Computed values

Formula & Symmetry & Method & Formation energy [eV/atom] \\
\hline
monoclinic ordered K0.5Na0.5NbO3 & Pm, monoclinic & HSEsol & -2.7 \\
Cs3CoBr5 & I4/mcm & r2SCAN+U & -1.6 \\
tetragonal C4 Ta3 Zr1 & I4/mmm, tetragonal & r²SCAN & -0.8 \\
tetragonal S4 Si1 Zn2 & I-42m, tetragonal & r²SCAN & -0.9 \\
hexagonal B1 Ge3 Ta5 & P6_3/mcm, hexagonal & r²SCAN & -0.5 \\
rhombohedral Ba4 O6 Zr1 & R-3c, rhombohedral & r²SCAN & -3.1 \\
monoclinic La3 O6 Rh1 & P2_1/c, monoclinic & HSE & -2.8 \\
MnNiP & Pnma & r²SCAN & -0.6 \\